With rev-vdW-DF2, we obtain for the reaction Ir(hfac)(CO)2* → Ir(CO)2* + hfac* on Ir(111) precovered with 1.2 hfac per nm² (1.61 nm² cell, hfac: hexafluoroacetylacetonate) (remark: the barrier may be too high, as the path starts above the reactants' lowest state; DFT didn't follow the whole path) a breaking Ir-O bond distance at the TS of 2.14 Å, a ν_imag of the transition state (magnitude, slab frozen) of 43 cm-1, a net QTAIM charge on the adsorbate in the transition state of -0.62 e and a ZPE correction to E_a,fwd of -0.06 eV.